DFT results

compound  case  functional  remark  ground-state intrinsic atomic orbital (IAO) charge on the nitrogen atom [e]
Si₃N₄ on polar-face GaN  N atom (bonded to 3 Si at 1.72 to 1.79 Å; 4.8 Å from the defect's centre; 5.3 Å into the amorphous Si3N4 from the interface at the N face (000-1) of GaN) at an N vacancy (charge +1; 5.1 Å into the amorphous Si3N4 from the interface at the Ga face (0001) of GaN) in a stack  DFT-HSE06  one small model of the interface; includes a wider rearrangement of the stack; atoms move off their sites; a lower structure may be missing  -1.12
pseudomorphic Al0.25Ga0.75N on GaN(0001)  N atom (bonded to 4 Ga at 1.98 to 2.13 Å and 1 Al at 2.21 Å; 4.9 Å from the defect's centre; 1.2 Å into the Al0.25Ga0.75N from the interface at the Ga face (0001) of GaN) at an N vacancy (charge +3; 6.1 Å into the Al0.25Ga0.75N from the interface at the Ga face (0001) of GaN) in a stack  DFT-HSE06  one small model of the interface; the alloy is an ordered stand-in  -0.88